Computed values

Within r2SCAN+D3(BJ), H5AsP2O10 (P-1) is found to have an energy of mixing ΔE$_{mix}$ (reference states: H$_{5}$As$_{3}$O$_{10}$ and H$_{5}$P$_{3}$O$_{10}$, both in space group P$\bar{1}$) of -55.29 meV per atom.